Within GGA-PBEsol, the (0001) surface of Mn2Ga2Si (space group P-3m1) (14.9 Å film) is found to have a density of states N(E) averaged over approximately E_F ± 0.2 eV of 0.614 states/eV per atom, a spin polarization around the Fermi energy of 17.82 % and a maximum site-projected spin moment of 2.712 μ_B.

Within HISS+SOC, the (11-20) surface of BaPtZnIn (space group R3m) (9.0 Å film) (remark: doubtful) is found to have a density of states N(E) averaged over approximately E_F ± 0.2 eV of 0.497 states/eV per atom.

Within HSEsol, cubic Y2RuNi (space group Fm-3m, cubic) is found to have a density of states N(E) averaged over approximately E_F ± 0.2 eV of 0.442 states/eV per atom and an average electron speed at the Fermi level of 5.109 10⁵ m/s.

tetragonal Ca5PdAg4(101) surface (space group P4/mmm, tetragonal) (14.1 Å film) was studied in GGA-PBEsol, where its density of states N(E) averaged over approximately E_F ± 0.2 eV equals 0.562 states/eV per atom.